HSE06 ΔSCF on r2SCAN+rVV10 geometries predicts that a surface Ti atom (bonded to 5 O, and to Cl of the adsorbate; 1.6 Å below the adsorbate-free surface's top heavy atom; one of 2 alike) beside intact adsorbed TiCl4 on TiO₂(001) (anatase, hydroxylated, terminal OH at 4.7 nm⁻²) (coverage 0.78 per nm²) (remark: its lab check passed, but had no case like this; the real surface's full reconstruction is left out; its calibration, in a metal, may not carry over; a bond of the surface opens; less sure for a transition metal in a compound) has a binding energy E_b of the titanium 2p3/2 level with respect to the vacuum level of the surface without adsorbates (calibrated to one measured line) of 463.62 eV.